DFT results

Formula & Symmetry & Case & Functional & Remark & Result \\
\hline
CaLaPt4 & F-43m, no. 216 & substitutional nickel impurity at the platinum site (Ni_Pt), site fraction 1/16 & OFR2 & doubtful: it includes the strain energy of another functional's geometry & substitutional energy 0.91 eV \\
Cu2GeSe3 & Cm, no. 8 & substitutional manganese impurity at the germanium site (Mn_Ge), site fraction 1/5 & HSE06 & - & DOS within ~0.4 eV of EF 0.196 states/eV per atom; spin polarisation of the electronic states near the Fermi level 33.23 %; total spin moment ms of the cell 3.598 Bohr magnetons; maximum local spin moment 4.191 Bohr magnetons \\
K5AuO2Te & P4/mmm & neutral Te-on-Au antisite, 36-atom cell, from the pure elements & optB86b-vdW & doubtful: it includes the strain energy of another functional's geometry & E_form -0.04 eV \\
lizardite-1T (Mg3H4Si2O9) & - & two-dimensional (2D) nanosheet, N = 2 layers & HSE12 & doubtful & electron affinity (EA) 0.56 eV \\
2H-VSe2 & P63/mmc, no. 194 & - & r2SCAN+D3(BJ)-ATM & - & computed E_gap 0.22 eV \\
Fr2PtH2 (100) & I4/mmm, no. 139 & film thickness 8.8 Å & HSE06 & - & computed Eg^dir 1.548 eV \\
IrIn3 (110) & Pnma, no. 62 & film thickness 13.9 Å & vdW-DF3-opt1 & - & E_vac − EF 4.44 eV \\
Nb2WCN2 (11-20) & P-6m2, no. 187 & film thickness 8.8 Å & PET-MAD-S 1.6 (machine-learned potential) & - & specific surface energy 2.90 J m-2 \\
Ag2PdF4 & P21/c, no. 14 & - & LDA & doubtful & orientationally averaged effective hole mass (harmonic average) 1.751 mₑ \\
Fr2MnCl4 & I4/mmm, no. 139 & neutral chlorine vacancy (V_Cl) (next to 1 Mn), 28-atom supercell, referenced to the pure elements & r2SCAN & - & E_form 4.52 eV \\
Cu2Sb-type MnAlGe & P4/nmm, no. 129 & substitutional mercury impurity at the aluminum site (Hg_Al), site fraction 1/8 & LDA & doubtful: it includes the strain energy of another functional's geometry & substitutional energy 1.23 eV \\
MoSSe & P3m1, no. 156 & substitutional iodine impurity at the selenium site (I_Se) (site 3 of 3), site fraction 1/12 & r2SCAN+D3(BJ) & - & cell parameter a 3.244 Å; lattice parameter c 19.15 Å; average nearest-neighbor distance at the 3-coordinate dopant site 2.800 Å; relative variation of the volume per atom 1.540 % \\